Computed values

MnTiS2Br2 (space group Pmm2) by rev-vdW-DF2 → net magnetic moment 0.7 μB/atom
WRuO4, (100)-oriented slab, about 10 Å thick ({110} on the underlying tetragonal axes), with Se for the outermost O by HSE06 → net magnetic moment 0.2 μB/atom
(110) Heusler Co2MnSi surface (space group Fm-3m), 7.9 Å film by PBEsol → net magnetic moment 1.1 μB/atom